When a defect pair of lithium at the aluminum position and the nitrogen vacancy in w-aluminium nitride (charge +2, spin 1/2, about Cs symmetry, nucleus: N with 4 Al at 1.89 to 1.90 Å, 2.9 Å from the atom with the most spin, mean of 2 alike) is calculated with PBEsol on HSE06 geometries, the ¹⁴N isotropic hyperfine coupling constant is 1.99 MHz, the ¹⁴N dipolar HFCC A$_{dip}$ (A∥ = A$_{iso}$ + 2A_dip) is 2.82 MHz, the C$_{Q}$(¹⁴N) is 0.33 MHz and the Voronoi spin population of the atom is 0.053 electrons. We ran DD-PBE0 on HSE06 geometries on a defect pair of beryllium at the boron position and beryllium at the boron position in hexagonal boron nitride (at the measured lattice, charge -1, spin 1/2, about C2 symmetry, nucleus: N with 1 B at 1.41 Å and 2 Be at 1.58 Å, with the most spin) and found that its ¹⁴N isotropic hyperfine coupling constant is 16.8 MHz, its ¹⁴N dipolar HFCC A$_{dip}$ (A∥ = A$_{iso}$ + 2A_dip) is 35.3 MHz, its C$_{Q}$(¹⁴N) is 6.27 MHz and its Voronoi spin population of the atom is 0.713 electrons. We ran r²SCAN on HSE06 geometries on potassium at the gallium position in wurtzite gallium mononitride [P6$_{3}$mc] (charge 0, spin 1, about Cs symmetry, nucleus: N with 4 Ga at 1.92 to 1.96 Å, 2.84 Å from the atom with the most spin, mean of 2 alike) (remark: in a test radical the isotropic part was over 25% off the all-electron value) and found that its ¹⁴N isotropic hyperfine coupling constant is 2.41 MHz and its ¹⁴N dipolar HFCC A$_{dip}$ (A∥ = A$_{iso}$ + 2A_dip) is 1.35 MHz.